formula  symmetry  functional  result
MnCo2  Cmmm  r2SCAN  unscreened plasma energy of free electrons 4.46 eV; least unscreened plasma energy over polarisations 4.31 eV; lowest plasmon 7.58 eV; plasmonic quality −ε1/ε2 at 633 nm 0.14; sunlight absorbed by an opaque piece 40 %; daylight through a 10 nm film 24 %
AgCu5S4  Pmmn  r2SCAN  unscreened plasma energy of free electrons 2.84 eV; least unscreened plasma energy over polarisations 1.30 eV; lowest plasmon 1.89 eV; width of clear window above plasmon 0.00 eV; sunlight absorbed by an opaque piece 65 %; daylight through a 10 nm film 81 %